| Compound | Symmetry | Case | Method | Remark | Result |
|---|---|---|---|---|---|
| ordered Cd0.5Zn0.5S | P-4m2 | neutral V_S, 32 atoms per supercell, pure elements as reference | DFT (PBEsol) | - | defect formation enthalpy ΔH_f 2.73 eV |
| AsIn4P2Sb(010) slab | Cm | 4.3 Å thick layer | DFT (PBEsol) | - | EA 3.62 eV |
| ordered AlAs0.75Sb0.25(11-20) slab | R3m | 10.4 Å thick layer | HSE06 hybrid DFT | - | EA 4.29 eV |
| C5Ge8SiSn6 | Pm | - | DFT-LDA | - | formation energy from the elements 0.69 eV atom⁻¹ |
| TaNb3P4 | C2 | - | DFT (PBE) | - | atomic volume 16.0 Å3/atom |
| Au3Cu5Sn8 | P2/m | Pb_Sn (site 3 of 4), substituted fraction x = 1/16 | MACE-MPA-0 (machine-learned potential) | - | substitutional energy 0.31 eV |
| CoNiGeSi | Pmc21 | - | DFT (PBEsol) | - | formation energy from the elements -0.48 eV atom⁻¹ |
| Fe3Mn | Pm-3m | - | r2SCAN meta-GGA | doubtful | θ_D from the mean sound velocity 642.6 K |
| ReW | Cmmm | Mn_W, x_Mn = 12.5% | DFT (PBEsol) | - | electronic density of states near the Fermi level (within about 0.4 eV) 0.843 states/eV per atom; spin polarisation near the Fermi level 4.89 %; total spin moment per cell 2.562 μB; maximum atom-resolved spin moment 2.437 μB |
| CoCu | P63/mmc | - | DFT (PBEsol) | - | a-axis lattice constant 2.463 Å; length of lattice vector c 8.338 Å; theoretical density 9.288 g/cm3; mean distance to the closest neighbouring atom 2.463 Å; minimum interatomic distance 2.463 Å |
| AlAsPTl(11-20) slab | P3m1 | 6.2 Å thick layer | GLLB-SC | - | calculated band gap E_g 1.65 eV |
| Td-Te2W | - | free-standing 2D crystal, thickness 1 layer | PBE+D3(BJ) | - | electronic density of states near the Fermi level (within about 0.2 eV) 0.173 states/eV per atom |
| Ni2Pt4Si3 | Amm2 | - | r2SCAN meta-GGA | - | electronic density of states near the Fermi level (within about 0.4 eV) 0.260 states/eV per atom |
| Ag3Pt | Pm-3m | - | PET-MAD-S 1.6 (machine-learned potential) | - | formation energy from the elements -0.02 eV atom⁻¹ |
| InSbSeTe2 | R3m | sheet, 1 layer | LAK | doubtful | ionisation energy 5.55 eV |
| HfSe4Sn | - | free-standing 2D crystal | DFT (PBE) | - | work function φ 6.10 eV |